First-principles data

S at the Ir(111)/TiN(001) coincidence interface (one solute atom per 1.02 nm², matched at 16:11 surface cells, rotated by 4.3°, TiN strained by 3.6% and 0.3%) was studied in RPBE (remark: not checked against measurements; an idealized interface, with no sites tried inside the TiN), where its segregation energy from a substitutional site in bulk Ir (negative if bound) (most stable site) equals -1.35 eV.